crystal & system & theory & remark & result \\
\hline
surface step (CH3)2NNH2* + O* → CH3N(CH2)NH2* + OH* on the (110) face of tungsten & - & rev-vdW-DF2 & not checked against measurements & reaction energy E_rxn, non-interacting separate adsorbates 0.41 eV \\
bare Cu(111) slab & reaction Hf(OtBu)4 → C16H35HfO4* + H* (by C-H scission; Hf(OtBu)4 = tetrakis(tert-butoxo)hafnium) at a full inhibitor layer of pyridine (bound by pyridine → C5H4N* + ½ H2; 4.7 per nm²), 1.48 nm² supercell & r2SCAN+rVV10 & the inhibitors move aside, over an unknown barrier & transition-state Bader charge of the reacting Cu atom 0.19 e; transition-state Bader charge of the reacting C atom -0.18 e; transition-state Bader charge of the reacting H atom -0.13 e \\
IrAl(110), Al/Ir-terminated: cyclo[CCCH2CCHCHCHCH]* → cyclo[CCCH2CCCHCHCH]* + H* & - & rev-vdW-DF2 & not checked against measurements & reaction energy E_rxn, non-interacting separate adsorbates -0.51 eV \\
isolated neutral Te–Ba atom pair & lowest state found, referenced to the free atoms & scalar-relativistic PBE0 & not checked against measurements & interaction energy at a separation of 1.4 Å 78.65 eV; interaction energy at a separation of 1.5 Å 55.67 eV; interaction energy at a separation of 1.6 Å 39.19 eV; interaction energy at a separation of 1.8 Å 18.84 eV; interaction energy at a separation of 2 Å 7.778 eV; interaction energy at a separation of 2.2 Å 1.574 eV \\
O3(a) → O2(a) + O(a) on the Ir(211) facet & - & RPBE//rev-vdW-DF2 & it probably has a faster way to split; no saddle, as the path falls straight to the products & apparent activation energy along the proposed path, relative to the reactant in the gas phase -2.92 eV \\
amorphous InGaZnO4 & O atom (bonded to 1 In, 1 Ga and 2 Zn; 3.91 Å from the defect) at interstitial H (charge +1; as a hydroxyl; nearest metals Zn at 2.2 Å, Zn at 2.4 Å, Zn at 2.7 Å, In at 2.7 Å and In at 2.9 Å) & DFT-r2SCAN & not checked against measurements; a learned potential made the glass; without the cell's charged background, about 0.2 eV higher per unit of positive charge; with the core hole its sign may differ & O 1s BE shift (initial state only) vs. mean O BE of the defect-free film 0.28 eV; initial-state O 1s core-level binding energy shift relative to the same atom in the defect-free structure 0.02 eV \\
GeCl4(ads) on clean Rh(111) & coverage 1.01 per nm², reacted: split into Ge (on Rh) and 4 × Cl (on Rh), 4 Ge-Cl bonds opened & rev-vdW-DF2 & the same calculation in r2SCAN+rVV10 missed its lab check & energy change on reactive adsorption of the gas-phase molecule (negative if exothermic) -4.90 eV \\
Mg2Ni3Si Laves phase & - & DFT-r2SCAN & not checked against measurements & Mg s contribution to the projected density of states at the Fermi level 6 %; Mg p contribution to the projected density of states at the Fermi level 3 %; Ni s contribution to the projected density of states at the Fermi level 4 %; Ni p contribution to the projected density of states at the Fermi level 6 %; Ni d-state weight in the summed PDOS at E_F 63 %; Si s contribution to the projected density of states at the Fermi level 1 % \\
CH3/RuAl(110) adsorption system with a bare substrate & adsorbed without dissociation, 1.00/nm² & rev-vdW-DF2 & the same calculation in r2SCAN+rVV10 missed its lab check & adsorbate binding energy E_b (more negative = stronger binding) -2.20 eV \\
H-terminated Ge(111) & reaction SiHCl3(g) + H* → SiHCl2* + HCl(g) (exchange with a surface group; the two bonds swap partners) at a surface Ge atom, 1.25 nm² surface cell & r2SCAN+rVV10 & - & ZPE contribution to the surface reaction barrier E_a, referenced to the adsorbed reactant -0.07 eV; zero-point correction to E_TS, with the separated reactants as the zero of energy -0.06 eV; ZPE correction to the adsorption energy of the unreacted adsorbed state 0.01 eV; zero-point vibrational contribution to the energy of reaction, from isolated reactants to isolated products -0.05 eV \\
gaseous Co(EtCp)H⁻ & triplet, anion of: (ethylcyclopentadienyl)hydridocobalt & ωB97X-D3(BJ) & - & smallest cobalt–carbon internuclear separation (central atom to ligand) 2.240 Å; longest Co(center)–C(ligand) distance 2.259 Å; central atom–ligand distance d(Co–H) 1.641 Å; EtCp-Co-H angle 178 degrees \\
gaseous tris(dimethylamido)aluminium (Al(NMe2)3) & Al atom (bonded to 3 N), molecule in isolation & r2SCAN ΔSCF on r2SCAN+rVV10 geometries & its lab check passed, but lacked some of these elements; its calibration, in a metal, may not carry over & Al 2p3/2 ionization potential (IP, relative to vacuum, aligned to one experimental line) 78.67 eV \\
amorphous SiO2 with a surface F coverage of 4.1 nm⁻² & etch step (*O)2SiF2 + HCl(g) → (*O)SiClF2 + *OH (HCl breaking the Si-O back bond), at the Si atom initially bonded to two F (1.56, 1.58 Å) and two O (1.60, 1.61 Å), 1.61 Å bond cleaved, 1.45 nm² surface cell & rev-vdW-DF2//r2SCAN+rVV10 & r2SCAN+rVV10 missed its lab check on barriers; one patch of a glass that a learned potential made; one site of one small amorphous model; the surface is metastable, as it has a lower form & energy barrier from the adsorbed reactants to the transition state 1.40 eV; transition-state energy minus the sum of the isolated reactant energies 1.14 eV; back-reaction barrier 0.91 eV; effective barrier (largest energy rise from an earlier to a later state along the pathway) 1.40 eV \\
gas-phase reaction MoO(NMe2)4 → MoO(NMe2)3 + NMe2 & - & CCSD(T)//PBE0-D3(BJ) & not checked against measurements & bond dissociation enthalpy (BDE) at 298 K 161.1 kJ/mol \\
tetragonal HfO2 & point defect H_O & DD-RSH-CAM & - & shortest H–O bond length, q = +3 0.96 Å; H dopant offset from the lattice site at q = +3 2.00 Å; shortest H–Hf bond length, q = +1 2.06 Å; H dopant offset from the lattice site at q = +1 0.19 Å \\
diffusion of the Al self-interstitial along the Σ11 (113)[1-10] symmetric tilt grain boundary in L12 Al3Sc & - & DFT-r2SCAN & not checked against measurements & segregation energy relative to the same defect in bulk Al3Sc (negative = favourable) -1.59 eV \\
Pca2₁ ZrO2 with 3.12% Mg on cation sites, compensated by vacancies on 1.56% of O sites & in-plane lattice fixed to the polar phase's (001) plane at +1% biaxial strain, most stable orientation of this phase, one Zr31MgO63 special quasirandom structure & HSE06 on r2SCAN+rVV10 geometries & not checked against measurements & energy above the polar Pca2_1 film -5.7 meV per formula unit \\
Zn/Si co-substituted wurtzite AlN with cation-site fractions of 16.7% Zn and 16.7% Si & (0001) film, equibiaxial strain -2%, one SQS realization, cell contents Al32Zn8Si8N48 & DFT-PBEsol & the same calculation in r2SCAN+rVV10 missed its lab check & square of the thickness-mode electromechanical coupling factor k_t 2.4 % \\
reaction Ir(CO)2(NO)(g) + e⁻ → Ir(CO)2⁻(g) + NO(g) & - & PBE0-D3(BJ)//ωB97X-D3(BJ) & not checked against measurements & thermochemical reaction threshold ΔE(0 K) 0.14 eV \\
process H2O + Si2H6 → SiH3(OH) + SiH4 in the aqueous phase & purely implicit solvation in pure water, undissociated molecules at 1 M & PBE0-D3(BJ)/SMD//B3LYP-D4 & checked against only a few measurements & Gibbs free energy of reaction at 25 °C -62.8 kJ/mol \\
gaseous YCl3(OMe2)⁻ & doublet, anion of: trichloro(dimethyl ether)yttrium & ωB97X-D3(BJ) & - & zero-point energy 2.309 eV \\
crystalline Si(001) with a nitrided SiO2 overlayer & O atom (bonded to 2 Si at 1.62 to 1.63 Å with an angle of 123°; 2.0 Å into the amorphous SiO2 from the interface) in a stack & DFT-HSE06 & one small model of the interface & ground-state intrinsic atomic orbital (IAO) charge on the oxygen atom -0.93 e \\
amorphous Al2SiO5 & one H2 molecule, at one cell's bottleneck, in a ring of 5 Al, 1 Si and 6 O atoms, centred 1.75 Å from the nearest atom of the undisturbed glass, closest contact H to O 1.90 Å & r2SCAN+rVV10 & not checked against measurements; a learned potential made the glass; counted from a lower form of the glass & overall diffusion barrier along the optimal minimum-energy path (MEP) through the glass, referenced to the lowest-energy site 1.29 eV \\
Al(N(CH3)2)(CH3)2 adspecies on the Al-terminated (110) surface of Al3Ta & - & rev-vdW-DF2 & some starts fell apart, so it may be short-lived & length of the longest C-N bond within the adsorbed species 1.48 Å \\